First-principles data

Ta2Pt3 (I4/mmm); AM05; density of states within about 0.2 eV of the Fermi level 0.892 states/eV per atom
Zr4CN3 (P2/m); DFT-PBEsol (remark: without LO-TO splitting); highest zone-center phonon 690 cm-1
Zr2Al (Amm2); DFT-r2SCAN; density of states within about 0.4 eV of the Fermi level 0.728 states/eV per atom
Cd2Fe3Si (R-3m, No. 166); DFT-HSE06; density of states within about 0.2 eV of the Fermi level 0.286 states/eV per atom; spin polarisation near the Fermi level -42.03 %; shear modulus (Hill average) 64.96 GPa; Young's modulus (Hill average) 160.2 GPa; elastic constant C11 188.3 GPa; elastic constant C12 66.85 GPa
SrAu2O2 (I41/amd); MACE-MPA-0 (machine-learned potential); volume 17.6 Å³/atom
As4Ga2MgSn (I-42m, No. 121); DFT-r2SCAN (remark: without LO-TO splitting); highest zone-center phonon 324 cm-1
SSeZn2 (P-4m2, No. 115), at 3 GPa; r2SCAN0; calculated smallest direct gap 3.848 eV
Li2HfP2 (P-3m1); BEEF-vdW (remark: doubtful: the pseudopotential, basis or grid may have caused an error); lowest optical phonon at the zone centre (negative if imaginary) 138.7 cm⁻¹
Al3Ni5 (Cmmm, No. 65), +3% biaxial strain in the (010) plane; r2SCAN+rVV10; volume 11.5 Å³/atom
Ba4SSe3 (Pmmm); HSEsol; calculated band gap 2.76 eV
Au2HgGeTeSSe2 (P1), on the lattice of Ag2HgGeTeSSe2; DFT-HSE06 (remark: doubtful: this method may have relaxed the cell to another structure than the given one); calculated band gap 1.44 eV
Na6OPo2 (P-3m1, No. 164); DFT-PBEsol; elastic Debye temperature 207.0 K